First-principles data

## Al3InAs2P2 (#156), uniaxial strain ∥ [11-20]: -1.5%
LDA results
electron effective mass m*: 0.36 m₀

## FeCr3Nb2 (#166)
MACE-MPA-0 (machine-learned potential) results
bulk modulus: 181 GPa

## titanium diselenide (#166), under 8 GPa pressure
r2SCAN+D3(BJ) results
volumetric strain: -14.57 %

## ZnSnSe2, freestanding sheet
LDA results
remark: doubtful
CBM depth below vacuum: 4.37 eV